Computed values

Task: estimate the r²SCAN result for a (001) slab of ScSi (space group Pnma) (7.9 Å film).
Answer: work function 3.92 eV

Q: What does GGA-PBEsol give for a (010) slab of AlIn2 (space group Fddd) (9.7 Å film)?
A: The work function is 4.04 eV.

Task: estimate the r²SCAN result for a (0001) slab of SnRuMg2 (space group P63/mmc) (8.6 Å film).
Answer: mean distance to the nearest neighbour 2.728 Å, distance between the film's outermost nuclei 7.021 Å and shortest distance between two atoms 2.624 Å

Task: estimate the GGA-PBEsol result for a neutral Zn-on-Sn antisite in ZnSnSiO5 (space group Amm2) (48-atom cell).
Answer: mean outward shift of the defect site's first shell of neighbours 0.039 Å and largest shift of a host atom 0.335 Å